DFT-PBEsol gives cobalt monoboride (P-6m2) (in the RuB lattice) a net magnetization of 0.17 Bohr magnetons per atom.
DFT-PBEsol predicts that V2Ir3Si (P4/mmm) has a near-Fermi-level density of states (DOS, window half-width ≈ 0.2 eV) of 0.663 states/eV per atom, a modulus of rigidity (Hill average) of 151.8 GPa, a Young's modulus E in the Hill approximation of 388.5 GPa, a second-order elastic constant C11 of 573.5 GPa, a second-order elastic constant C12 of 114.3 GPa and a second-order elastic constant C13 of 196.8 GPa.
PET-OMAD-S (machine-learned potential) gives In3Ga3SbAs5 (Pmm2) a ΔEf of -0.20 eV/atom.
DFT-PBEsol predicts that tantalum nitride (Pm-3m) (remark: without LO-TO splitting) has a maximum zone-center phonon frequency (no LO-TO splitting) of 571 cm^-1.